Crystal; Space group; Case; Functional; Result
MnFeNi6; P4/mmm; -; SevenNet-l3i5 (machine-learned potential); energy of formation -0.09 eV/atom
NiCu2Al intermetallic; P2/m; -1% biaxial strain in the (001) plane; PET-OMat-S (machine-learned potential); "energy relative to the unstrained cell 2.340 meV/atom; mean in-plane stress, positive in tension -3.197 GPa"